Computed values

| Crystal | Case | Method | Remark | Result |
|---|---|---|---|---|
| Mn at the Σ11 (113)[1-10] symmetric tilt grain boundary in bcc Mo | one solute atom per 0.99 nm² | PBEsol | the same calculation in r2SCAN missed its lab check | segregation energy from a substitutional site in bulk Mo (negative if bound) (most stable site) -1.17 eV |
| interfacial Nb in the Mo(110)/N-TiN(111) coincidence interface (N-terminated TiN) | one solute atom per 0.98 nm², matched at 14:13 surface cells, rotated by 0.8°, TiN strained by 0.2% and -2.7% | r²SCAN | not checked against measurements; an idealized interface, with no sites tried inside the TiN | segregation energy from a substitutional site in bulk Mo (negative if bound) (most stable site) -0.73 eV |
| interfacial Re in the Mo(110)/Si3N4(0001) coincidence interface (beta polymorph of Si3N4) | substituting on the most open Mo site, one solute atom per 1.05 nm², matched at 15:2 surface cells, rotated by 19.5°, Si3N4 strained by 3.6% and 1.5% | r²SCAN | not checked against measurements; an idealized interface, with no sites tried inside the Si3N4 | segregation energy from a substitutional site in bulk Mo (negative if bound) 0.33 eV |
| Ta at the coincidence interface of Mo(110) with O-terminated α-quartz SiO2(0001) | substituting on the most open Mo site, one solute atom per 1.19 nm², matched at 17:6 surface cells, rotated by 4.7°, SiO2 strained by -0.9% and -4.3% | r²SCAN | not checked against measurements; an idealized interface, with no sites tried inside the SiO2; the partner has distorted | segregation energy from a substitutional site in bulk Mo (negative if bound) 0.00 eV |
| W at the coincidence interface of Mo(110) with Si-terminated 3C-SiC(111) | substituting on the most open Mo site, one solute atom per 0.84 nm², matched at 6:5 surface cells, rotated by 19.5°, SiC strained by 2.3% and 0.2% | r²SCAN | not checked against measurements; an idealized interface, with no sites tried inside the SiC | segregation energy from a substitutional site in bulk Mo (negative if bound) 0.34 eV |
| Ta at the coincidence interface of Mo(110) with N-terminated WC-type TaN(0001) | one solute atom per 1.05 nm², matched at 15:14 surface cells, rotated by 0.4°, TaN strained by 1.4% and -0.7% | PBEsol | not checked against measurements; an idealized interface, with no sites tried inside the TaN | segregation energy from a substitutional site in bulk Mo (negative if bound) (most stable site) -0.51 eV |